DFT results

| compound | system | theory | remark | result |
|---|---|---|---|---|
| Cl/Si(111), coverage 1.3 Cl nm⁻², adsorbed on the clean 2×2 adatom/rest-atom reconstruction | reaction Cl(g) → Cl(surface), 1.53 nm² surface cell | RPBE//r2SCAN+rVV10 | r2SCAN+rVV10 missed its lab check on metals | ΔE<sub>r</sub> averaged over coverage from 0 to this value -3.57 eV |
| InP(110) surface carrying 4.1 adsorbed oxygen atoms per nm², with no adsorbates beforehand | reaction O(g) → O(surface), 1.47 nm² surface cell | RPBE//r2SCAN+rVV10 | r2SCAN+rVV10 missed its lab check on metals; a rebuilt layer, which a real surface needn't reach | ΔE<sub>r</sub> averaged over coverage from 0 to this value -5.47 eV |
| GaN(0001) (initially 0.75 ML NH<sub>2</sub> + 0.25 ML NH<sub>3</sub> filling the Ga top sites) with 5.7 Br atoms per nm² in place of NH<sub>2</sub> | reaction NH2(surface) + HBr(g) → Br(surface) + NH3(g), 1.05 nm² surface cell | RPBE//r2SCAN+rVV10 | not checked against measurements; a rebuilt layer, which a real surface needn't reach; the polar slab has an unscreened field | ΔE<sub>r</sub> averaged over coverage from 0 to this value -0.91 eV; average reaction energy from 2.9 per nm² to this coverage -0.61 eV |
| rearranged form of bare C54-TiSi2(001), after adsorbing 15.3 S per nm² | reaction S(g) → S(surface), 1.57 nm² cell | r2SCAN+rVV10 | not checked against measurements; a rebuilt layer, which a real surface needn't reach | ΔE<sub>r</sub> averaged over coverage from 0 to this value -4.51 eV |
| α-quartz SiO2(10-10) with 7.6 vicinal silanols per nm², after replacing 5.3 OH per nm² by Cl | reaction OH(surface) + 1/2 Cl2(g) → Cl(surface) + 1/2 O2(g) + 1/2 H2(g), 1.31 nm² cell | HSE06//r2SCAN+rVV10 | not checked against measurements | ΔE<sub>r</sub> averaged over coverage from 0 to this value 2.13 eV |
| initially bare Ru(10-10), after adsorbing 8.7 Cl per nm² | reaction 1/2 Cl2(g) → Cl(surface), 0.92 nm² cell | RPBE//r2SCAN+rVV10 | r2SCAN+rVV10 missed its lab check; r2SCAN+rVV10's magnetism here may be an artefact | ΔE<sub>r</sub> averaged over coverage from 0 to this value -1.78 eV; average reaction energy from 6.5 per nm² to this coverage -1.30 eV |
| initially bare NbN(100), after replacing 5.2 N per nm² by 3 Cl each | reaction N(surface) + 3 HCl(g) → 3 Cl(surface) + NH3(g), 0.78 nm² cell | RPBE//r2SCAN+rVV10 | not checked against measurements; a rebuilt layer, which a real surface needn't reach; the slab may be too thin | ΔE<sub>r</sub> averaged over coverage from 0 to this value -1.12 eV; average reaction energy from 2.6 per nm² to this coverage -0.02 eV |
| hydroxylated α-Al2O3(1-102), with 4.1 terminal OH and 4.1 bridging OH per nm², after adsorbing 1.6 HF per nm² | reaction HF(g) → HF(surface, split or whole), 1.22 nm² cell | RPBE//r2SCAN+rVV10 | not checked against measurements; the starting surface has a lower form | ΔE<sub>r</sub> averaged over coverage from 0 to this value -1.81 eV; average reaction energy from 0.8 per nm² to this coverage -1.81 eV |